| Compound | System | Theory | Remark | Result |
|---|---|---|---|---|
| Ti(C2H4)CpCl2 adsorbed on Al-terminated γ-TiAl(110) | - | rev-vdW-DF2 | this method missed its lab check | formation energy referenced to solid Ti and gas-phase CH4, HCl and H2 3.28 eV |
| clean Si0.25Ge0.75(001)-2×1 | band of the Si-H stretch of SiH bonded to two Cl and Si (one mode per cell) at the reacting site after the step SiH2Cl2(g) → SiHCl2* + H* (at the two atoms of one dimer (bare Si and bare Si)), simulation cell of 2.5 nm² | r²SCAN+rVV10 | the product may have lower forms | harmonic frequency 2212 cm-1; anharmonic vibrational frequency in the Morse approximation 2132 cm-1; harmonic frequency ω of the deuterated analog (D for H) 1592 cm-1 |